- RbTl₂I₃ in Fmmm: PBE net magnetic moment 0.0 μB/atom